formula, case, theory, remark, quadrupole coupling C_Q of ¹⁷O [MHz]
non-crystalline InGaZnO₄, "O atom (bonded to 1 In, 1 Ga and 1 Zn; 3.49 Å from the defect) at an O vacancy (charge +2; the missing O was bonded to 3 In; nearest metals In at 2.1 Å, In at 2.2 Å, In at 2.2 Å, Zn at 3.0 Å and In at 3.2 Å)", LAK on r2SCAN geometries, such values missed their lab check; a learned potential made the glass, 4.77